First-principles data

MACE-MPA-0 (machine-learned potential) run on Hf2TiWO8 [Pmmm], +2.4% uniaxial strain along [100] finished: atomic volume = 12 Å^3/atom
DFT-PBEsol run on vacancy-ordered double perovskite cesium hexachlorotellurate [Fm-3m] finished: wavenumber of the lowest-lying optical phonon at the Brillouin zone centre (negative if imaginary) = 43.34 1/cm, one-third of the trace of the high-frequency dielectric tensor = 3.388